First-principles data

| formula | symmetry | functional | bulk modulus [GPa] |
|---|---|---|---|
| Ti2Mo5 | C2/m | PET-OMAD-S (machine-learned potential) | 205 |
| Ta6O | C2/m, monoclinic | PBEsol | 221 |
| Ca3AsClBr2 | P4/mmm, tetragonal | PET-OMat-S (machine-learned potential) | 35 |
| IrAgNi2Al4 | I4mm, tetragonal | r2SCAN | 167 |
| TiAg2Al | Fm-3m | HSE06 | 123 |
| MgIrRuCoC | Pmmm, orthorhombic | HSE06 | 251 |
| Co3Ag2Cu2 | Cm, monoclinic | EAM (force field) | 134 |
| Fe2Ni7 | P-31m, trigonal | MACE-MPA-0 (machine-learned potential) | 194 |
| RhCu7 | P-6m2, hexagonal | PET-OMat-S (machine-learned potential) | 130 |
| RuNiAl2 | P4/mmm, tetragonal | SevenNet-0 (machine-learned potential) | 220 |
| Co3Ni3Sn2 | Pm, monoclinic | MACE-MPA-0 (machine-learned potential) | 164 |
| MnFe4Ni3 | C2 | MEAM (force field) | 168 |